DD-PBE0 on r²SCAN+rVV10 geometries gives TiO₂ with a rutile-type crystal structure ((101)-oriented film, in-plane lattice parameters fixed to those of MoO₂, space group P1) (remark: not checked against measurements) a calculated band gap of 3.4 eV.

r2SCAN meta-GGA gives an interstitial Cr atom in ordered Ga₀.₁₂₅Al₀.₈₇₅N in Cm, monoclinic (chemically ordered alloy) a Bader charge of the Cr atom (defect charge +3) of 1.39 e, a Bader charge of the Cr atom (defect charge +2) of 0.96 e and a Bader charge of the Cr atom (defect charge +1) of 0.47 e.

PBEsol on rescaled r²SCAN geometries predicts that one Br atom captured by the Si monovacancy in TiSi₂ in Fddd, orthorhombic (Br with 5 Ti and 9 Si neighbors, incl. vacancy formation, μ_Br from HBr with H₂ released, μ_Si from pure Si) (remark: not checked against measurements) has a solution energy (without zero-point energy) of 2.03 eV and a solution energy (with zero-point energy from r2SCAN) of 2.03 eV.

CCSD(T)//ωB97X-D3(BJ) predicts that the gas-phase oxidative addition CoCp(CO) + NH3 → CoH(NH2)Cp(CO) (remark: the same calculation in ωB97M-V missed its lab check on transition metals' reaction enthalpies; a large T1 diagnostic) has a reaction enthalpy at 298 K of 7.3 kJ/mol.

ωB97M-V/C-PCM//B3LYP-D4 predicts that the attack of OH⁻, accompanied by N(CH₃)₄⁺, that cleaves the Si–O bond of Si(OSiH₃)(OH)₂-OSiH₃ (a molecular model of SiO₂) in water (3 additional explicit water molecules, 1 M preassociated etchant, associative pathway) (remark: this method missed its lab check) has a Gibbs energy barrier at 25 °C (largest rise from the reactants or any minimum reached first) of 56.6 kJ/mol and a log10 of the Eyring rate per bond in s⁻¹ (25 °C, 1 mol/L of preassociated etchant) of 2.9.

r2SCAN meta-GGA gives a Ga atom (bonded to 4 O; 3.87 Å from the defect) at an O vacancy holding one H (charge +1; as H on metal; the missing O was bonded to 1 In and 2 Zn; nearest metals Zn at 1.8 Å, In at 2.0 Å, Zn at 3.0 Å, Zn at 3.1 Å and Ga at 3.1 Å) in amorphous In-Ga-Zn oxide (In:Ga:Zn = 1:1:4) (remark: such values missed their lab check; a learned potential made the glass) a quadrupole coupling C_Q of ⁷¹Ga of -14.2 MHz and a field-gradient asymmetry η of 0.78.

r²SCAN-D4//PBE0-D3(BJ) predicts that the gas-phase reaction Rh(MeCp)(chd) → Rh(cyclo[CH2CHCHCHCHCH]) + MeCpH (MeCpH: 1-methylcyclopentadiene, chd: 1,3-cyclohexadiene) (remark: the same calculation in ωB97M-V missed its lab check on main-group barriers; the saddle lies below the separated products) has an activation enthalpy at 298 K (one step) of 261.2 kJ/mol.

DFT (PBEsol) predicts that a 4-atom Ag cluster on W(110) (lowest form found, unreacted with the surface) (remark: the same calculation in r2SCAN+rVV10 missed its lab check) has a binding energy per atom against isolated adatoms (positive if bound) of 0.11 eV, an energy to detach one atom as an isolated adatom of 0.19 eV, an energy per atom relative to the bulk metal of -0.14 eV, a binding energy per atom against free atoms (positive if bound) of 3.23 eV and an energy to split into adsorbed clusters of 2 and 2 atoms of 0.26 eV.

HSE06 on r²SCAN geometries gives a Ga atom (bonded to 5 O; 2.43 Å from the defect) at an O vacancy holding one H (charge +1; as H on metal; the missing O was bonded to 2 In and 1 Ga; nearest metals In at 2.0 Å, In at 2.4 Å, Ga at 2.4 Å, Ga at 3.2 Å and Zn at 3.5 Å) in amorphous In-Ga-Zn oxide (In:Ga:Zn = 3:1:2) (remark: such values missed their lab check; a learned potential made the glass) a quadrupole coupling C_Q of ⁷¹Ga of 20.4 MHz.

r2SCAN meta-GGA predicts that a Zn atom (bonded to 4 O; 2.76 Å from the defect) at interstitial H (charge -1; as a hydroxyl; nearest metals Zn at 2.5 Å, In at 2.5 Å, In at 2.7 Å, Zn at 2.7 Å and Zn at 2.8 Å) in amorphous phase of InGaZnO₄ (270 K/ps quench) (remark: not checked against measurements; a learned potential made the glass; the structure isn't a minimum in HSE06; it may ionize in a larger cell; metals trap two of the electrons, and in HSE06 such forms are almost never as stable as charge +1; includes a lasting rearrangement of the glass; without the cell's charged background, about 0.2 eV higher per unit of positive charge; with the core hole its sign may differ) has an initial-state Zn 1s binding-energy shift (relative to its element's mean in the defect-free film) of -0.06 eV and an initial-state Zn 1s binding-energy shift (relative to the same atom without the defect) of -0.12 eV.

RPBE//rev-vdW-DF2 gives the reaction IrH(PF3)4(g) + SiH3CH3(g) → IrSi(s) + 4 PF3(g) + 3/2 H2(g) + CH4(g) (remark: this method missed its lab check, putting depositions too far uphill) an electronic reaction energy of 0.07 eV, a reaction free energy with each gas at 1 bar (200 °C) of -3.25 eV, a reaction free energy with each gas at 1 bar (300 °C) of -3.89 eV and a reaction free energy with each gas at 1 bar (400 °C) of -4.51 eV.

DFT-LDA gives wurtzite GaN with La on 8.33% of the cation sites ((0001) film at +2% biaxial strain, one quasi-random Ga44La4N48 cell, lowest unconstrained path found for polarization reversal in 48 formula units) (remark: not checked against measurements) a switching barrier of 81.8 meV per formula unit.

ωB97M-V//ωB97X-D3(BJ) gives the gas-phase dissociative electron attachment e⁻ + Ga(allyl)3 → Ga(allyl)2 + allyl⁻ (remark: not checked against measurements) a thermochemical threshold energy at 0 K of 1.96 eV.

r2SCAN meta-GGA predicts that an In atom (neighbours O at 2.07, 2.07, 2.13, 2.17 and 2.20 Å; nearest metal In at 3.13 Å) in amorphous indium gallium zinc oxide with an atomic ratio of In:Ga:Zn = 10:1:1 (undefected host, quenched structure no. 2) (remark: not checked against measurements; a learned potential made the glass) has an initial-state In 1s binding-energy shift (relative to its element's mean in the defect-free film) of 0.23 eV.

HSE06 at r²SCAN's lattice gives an interstitial H atom paired with an interstitial H atom in monoclinic Ga₂O₃ (charge 0, Cs symmetry, local vibrational mode: the 2nd highest of 4, mainly a rattling of the whole H2 molecule) (remark: the structure may be metastable in r2SCAN) a harmonic wavenumber of 1138 cm-1.

r2SCAN meta-GGA gives chlorine segregated at the Cu(111)∥Ru(0001) coincidence interface (interfacial solute density of one atom per 0.72 nm², 13:12 surface cells in coincidence at 16.1°, ruthenium layer strained by -2.7% and -2.7%) (remark: not checked against measurements; an idealized interface, with no sites tried inside the Ru) a segregation energy from a substitutional site in bulk Cu (negative if bound) (most stable site) of -0.47 eV.